S-for-O substituted monoclinic HfO₂(1̄11) at 5.3 atoms/nm², from an initially bare slab, recoil ejection of HfS3 from the surface, single trajectory, E_recoil = 17.5 eV, HfS₃ with its bridging ligands kicked collectively along the outward normal, 3 Hf–O + 5 S–Hf bonds to the surface, Hf depth 1.44 Å below the top atom, cell area 1.31 nm², 0 K, leaving fragment = kicked atoms + ligands still attached − any lost
functional: r2SCAN molecular dynamics
restoring (binding) force on the ejecting fragment at 176.72 fs: 2.96 eV/Å
restoring (binding) force on the ejecting fragment at 194.71 fs: 1.25 eV/Å
restoring (binding) force on the ejecting fragment at 223.99 fs: 0.43 eV/Å
restoring (binding) force on the ejecting fragment at 271.9 fs: 0.36 eV/Å

Si(110), with one H on each top Si atom, then modified (added HCl: 3.2 per nm²), recoil ejection of Cl from the surface, kick along the outward normal to the Cl atom, which has 1 Cl-Si bond to the surface and is outermost, 1.25 nm² cell at 0 K, one trajectory after a recoil of 5.304 eV, the departing fragment being the kicked atoms with any ligands that hung on them, less any that have broken away
functional: r2SCAN molecular dynamics
restoring (binding) force on the ejecting fragment at 9.88 fs: 2.33 eV/Å
restoring (binding) force on the ejecting fragment at 21.43 fs: 2.56 eV/Å
restoring (binding) force on the ejecting fragment at 34.54 fs: 2.38 eV/Å
restoring (binding) force on the ejecting fragment at 52.14 fs: 2.25 eV/Å
restoring (binding) force on the ejecting fragment at 159.94 fs: 1.12 eV/Å
restoring (binding) force on the ejecting fragment at 222.37 fs: 2.72 eV/Å